Computed values

With DFT (PBE), we obtain for WMoN2 (Pmma) (+2.4% biaxial strain in the (010) plane, other dimensions held) (remark: doubtful: the k-mesh, or the interpolation on it, may be too coarse) a density of states within about 0.2 eV of the Fermi level of 0.490 states/eV per atom.
With PW91, we obtain for orthorhombic CoMoNb (Ima2) a density of states within about 0.2 eV of the Fermi level of 1.101 states/eV per atom.
With DFT (PBEsol), we obtain for cubic Cd₂CoTeO₆ (Fm3̄m) (lattice parameters set to CoPb₂TeO₆ values) a density of states within about 0.2 eV of the Fermi level of 0.641 states/eV per atom, a spin polarisation near the Fermi level of -92.12 % and a largest spin moment on one atom of 2.606 μB.
Calculations on tetragonal AlPtCoTi (P4mm) (lattice parameters set to TiCoNiAl values) with DFT (PBEsol) yield a density of states within about 0.2 eV of the Fermi level of 1.029 states/eV per atom and a mean Fermi velocity of 2.816 10⁵ m/s.
With DFT (r2SCAN), we obtain for GeSi6C (Pm) a density of states within about 0.2 eV of the Fermi level of 0.065 states/eV per atom.
With DFT (PBE), we obtain for trigonal Hf₂TaC₃ (P3̄m1) a density of states within about 0.2 eV of the Fermi level of 0.233 states/eV per atom.
Calculations on tetragonal CuSe (copper(II) selenide) (P4₂/mmc) with DFT (r2SCAN) yield a density of states within about 0.2 eV of the Fermi level of 0.348 states/eV per atom and a mean Fermi velocity of 7.387 10⁵ m/s.
With revPBE, we obtain for cubic Hg₂Na (Fd3̄m) (under an applied pressure of 2.5 GPa) (remark: doubtful) a density of states within about 0.2 eV of the Fermi level of 0.353 states/eV per atom.
With LAK, we obtain for hexagonal TiHfB₄ (P6/mmm) (+2.4% axial strain in the [0001] direction) a density of states within about 0.2 eV of the Fermi level of 0.112 states/eV per atom, an energy relative to the unstrained cell of 7.262 meV/atom and a uniaxial stress, positive in tension of 10.05 GPa.
Calculations on tetragonal NbVO₄ (I4̄m2) with DFT (PBE) yield a density of states within about 0.2 eV of the Fermi level of 0.560 states/eV per atom, a spin polarisation near the Fermi level of 89.62 % and a largest spin moment on one atom of 1.359 μB.
With DFT (PBE), we obtain for hexagonal InNa₂BC₂ (P6̄m2) (lattice parameters set to Na₂GaBC₂ values) a density of states within about 0.2 eV of the Fermi level of 0.222 states/eV per atom.
Calculations on rhombohedral MoWCrC₂ (R3m) (lattice parameters set to TiWMoC₂ values) with DFT (r2SCAN) yield a density of states within about 0.2 eV of the Fermi level of 0.660 states/eV per atom, a spin polarisation near the Fermi level of 13.31 % and a largest spin moment on one atom of 2.026 μB.